| crystal | symmetry | system | functional | remark | result |
|---|---|---|---|---|---|
| MoVTaSi6 | #3 | +1.2% (001) biaxial strain | PET-OMat-S (machine-learned potential) | - | strain energy Es 5.306 meV atom⁻¹; avg. in-plane stress (+ = tension) 5.078 GPa |
| GaIn2As2Sb | #8 | -0.8% (100) biaxial strain | DFT-PBEsol | - | strain energy Es 1.252 meV atom⁻¹; avg. in-plane stress (+ = tension) -0.857 GPa |
| Mo2W | #164 | -1% (0001) biaxial strain | SCAN | doubtful | strain energy Es 4.907 meV atom⁻¹ |
| CsKHfF6 | P3m1 | +2.4% biaxial strain in the (0001) plane, other dimensions held | DFT-PBE | - | strain energy Es 3.529 meV atom⁻¹; avg. in-plane stress (+ = tension) 1.151 GPa |